DFT results

crystal & symmetry & functional & result \\
\hline
orthorhombic CeNi$_{2}$Al$_{5}$ & Immm & r²SCAN & net spin moment 0.00 μB/atom \\
tetragonal Sc$_{4}$CuIn$_{3}$ & P4/mmm & r²SCAN & largest sphere-integrated spin magnetic moment 0.37 μ_B \\
triclinic C$_{26}$H$_{34}$N$_{4}$O$_{6}$S$_{2}$ & P$\bar{1}$ & r2SCAN+rVV10 & volume per atom 9.1 Å³ per atom \\
tetragonal CaY$_{2}$InN & P4/mmm & r²SCAN & electric field gradient V$_{zz}$ at In 2.67 ×10²¹ V/m²; η$_{Q}$(In) 0.00; modulus of the indium nuclear quadrupole coupling e²Qq/h 49.9 MHz; highest-frequency In NQR line 8.31 MHz; electric field gradient V$_{zz}$ at N 0.31 ×10²¹ V/m²; η$_{Q}$(N) 0.00 \\
elpasolite Rb$_{2}$NaHoF$_{6}$ & - & r2SCAN shifted to the HSE06 gap & direct absorption onset at α = 10 μm⁻¹ 9.85 eV; 589 nm absorption coefficient due to k-conserving transitions 0.00 per μm; ideal solar cell efficiency for a 0.5 μm thick absorber with direct absorption only 0.0 % \\
monoclinic CeCm$_{3}$(PO$_{4}$)$_{4}$ & Cm & r2SCAN+U shifted to the HSE06 gap & principal index of refraction at λ = 589 nm with vibration direction 41° from c 1.73; RI at 589 nm (along b) 1.73; 589 nm refractive index along an indicatrix axis inclined at 49° to a 1.80 \\
monoclinic AgTaS$_{3}$ & P2$_{1}$/m & r2SCAN+rVV10 & mean Bader basin volume V$_{Bader}$ of Ag 19.9 Å3; mean Bader basin volume V$_{Bader}$ of Ta 11.9 Å3; mean Bader basin volume V$_{Bader}$ of S 21.7 Å3 \\
orthorhombic Hf$_{5}$Ir$_{2}$In$_{4}$ & Pbam & r²SCAN & ρλ product along the least favorable axis 134 ×10⁻¹⁶ Ω m² \\
Rb2US2Cl4 & C2/m & r2SCAN+rVV10 & distance between the nearest uranium and sulfur atoms 2.35 angstrom; distance between the nearest uranium and chlorine atoms 2.60 angstrom; distance between the nearest rubidium and chlorine atoms 3.52 angstrom \\
monoclinic Ru$_{2}$Zn$_{6}$Ga & C2/m & r²SCAN & plasma frequency ω$_{p}$ 3.03 eV; r.m.s. Fermi speed 4.21 ×10⁵ m/s; figure of merit ρ$_{0λ}$ 24.6 ×10⁻¹⁶ Ω m²; lowest free-carrier plasma energy 2.06 eV; maximum plasma frequency 3.76 eV; ρ$_{0λ}$ along the best axis 17.4 ×10⁻¹⁶ Ω m² \\
trigonal Na$_{14}$Cd$_{2}$O$_{9}$ & P$\bar{3}$ & r²SCAN & shear elastic modulus 29.9 GPa; modulus of elasticity in tension 76.2 GPa; Poisson coefficient 0.27; crystal density 3.12 g/cc; bulk modulus B 55.9 GPa; universal anisotropy factor A$_{U}$ 0.08 \\
monoclinic Ba$_{2}$S$_{3}$ & Cm & r2SCAN+rVV10 & CBM effective mass 0.68 mₑ \\
hexagonal LaNi$_{3}$Zn$_{2}$ & P6/mmm & r²SCAN & modulus of the nickel nuclear quadrupole coupling e²Qq/h 10.5 MHz; highest-frequency Ni NQR line 5.51 MHz; electric field gradient V$_{zz}$ at Zn -6.37 ×10²¹ V/m²; η$_{Q}$(Zn) 0.00; modulus of the zinc nuclear quadrupole coupling e²Qq/h 18.8 MHz; highest-frequency Zn NQR line 5.63 MHz \\
rhombohedral Mn$_{2}$Fe$_{4}$GeSi & R$\bar{3}$m & r²SCAN & logarithmic volume derivative of the magnetic moment 1.69; bulk modulus B 139 GPa \\
hexagonal Cs$_{6}$MoP$_{4}$ & P6$_{3}$mc & r2SCAN+rVV10 & calculated direct band gap 0.73 eV \\
monoclinic ScCoAs & P2$_{1}$/m & r²SCAN & distance between the nearest cobalt and arsenic atoms 2.36 angstrom; distance between the nearest scandium and arsenic atoms 2.68 angstrom \\
tetragonal Ca$_{2}$AgGe & P4/mmm & r²SCAN & imaginary part of the interband dielectric function at 0.5 eV 33; imaginary part of the interband dielectric function at 0.75 eV 22; imaginary part of the interband dielectric function at 1 eV 39; imaginary part of the interband dielectric function at 1.25 eV 37; imaginary part of the interband dielectric function at 1.5 eV 21; imaginary part of the interband dielectric function at 2 eV 11 \\
cubic CoAlCr$_{4}$S$_{8}$ & F$\bar{4}$3m & HSE & calculated direct band gap 1.36 eV \\
Ba4IrAg3 & Pm & r²SCAN & mean Bader basin volume V$_{Bader}$ of Ba 31.5 Å3; mean Bader basin volume V$_{Bader}$ of Ir 37.4 Å3; mean Bader basin volume V$_{Bader}$ of Ag 34.9 Å3 \\
monoclinic Gd$_{4}$N$_{2}$Se$_{3}$ & C2/m & r²SCAN & energy above hull (E$_{hull}$) 0.0 meV atom⁻¹; cohesive energy of the solid 5.74 eV atom⁻¹; crystal density 6.99 g/cc \\
tetragonal AgAuIn$_{4}$ & P4/mmm & r²SCAN & volume per atom 23.9 Å³ per atom \\
hexagonal Ca$_{2}$RuSn$_{3}$ & P6$_{3}$/mmc & r²SCAN & volume per atom 23.3 Å³ per atom \\
orthorhombic SrSnOTe & Pbcm & r2SCAN+rVV10 & mean atoms-in-molecules (AIM) charge on Sr 1.53 e; mean atoms-in-molecules (AIM) charge on Sn 1.02 e; mean atoms-in-molecules (AIM) charge on O -1.38 e; mean atoms-in-molecules (AIM) charge on Te -1.17 e \\
tetragonal Ta$_{4}$Nb$_{3}$Cr & P4/mmm & r²SCAN & plasma frequency ω$_{p}$ 6.48 eV; r.m.s. Fermi speed 4.84 ×10⁵ m/s; figure of merit ρ$_{0λ}$ 6.00 ×10⁻¹⁶ Ω m²; lowest free-carrier plasma energy 3.96 eV; maximum plasma frequency 7.42 eV; ρ$_{0λ}$ along the best axis 4.56 ×10⁻¹⁶ Ω m² \\
YNi5As2 & Immm & r²SCAN & number of electrons in occupied 4p states per As atom 3.9; occupied As 4p band center relative to the Fermi level -5.07 eV \\
La4FeSb2Se10 & Pbcm & r2SCAN+rVV10 & mean Bader basin volume V$_{Bader}$ of La 21.4 Å3; mean Bader basin volume V$_{Bader}$ of Fe 12.8 Å3; mean Bader basin volume V$_{Bader}$ of Sb 21.7 Å3; mean Bader basin volume V$_{Bader}$ of Se 28.7 Å3 \\
triclinic Fe$_{13}$Ge$_{2}$ & P$\bar{1}$ & r²SCAN & mean Bader basin volume V$_{Bader}$ of Fe 11.5 Å3; mean Bader basin volume V$_{Bader}$ of Ge 14.8 Å3 \\
cubic V$_{6}$AlP & Pm$\bar{3}$ & r²SCAN & colour parameter L* 81; CIE 1976 a* coordinate 2; b* 0.00; C* value in CIELAB color space 2 \\
Ba2ZnGe & P21/m & r²SCAN & shear elastic modulus 13.4 GPa; modulus of elasticity in tension 33.7 GPa; Poisson coefficient 0.26; crystal density 4.92 g/cc; bulk modulus B 21.9 GPa; universal anisotropy factor A$_{U}$ 1.0 \\
CsYP4O12 & P21/c & r²SCAN & energy above hull (E$_{hull}$) 0.0 meV atom⁻¹; cohesive energy of the solid 5.59 eV atom⁻¹; crystal density 3.65 g/cc \\
Ni5Al3 & Pbam & r²SCAN & ρλ product along the least favorable axis 17.9 ×10⁻¹⁶ Ω m² \\
rhombohedral Zn$_{2}$Sc$_{2}$O$_{5}$ & R3m & r²SCAN & number of electrons in occupied 3d states per Zn atom 9.9; VBM-referenced center of mass of the occupied Zn 3d partial DOS -4.25 eV; number of electrons in occupied 3d states per Sc atom 1.2; VBM-referenced center of mass of the occupied Sc 3d partial DOS -3.10 eV; number of electrons in occupied 2p states per O atom 5.1; VBM-referenced center of mass of the occupied O 2p partial DOS -2.44 eV \\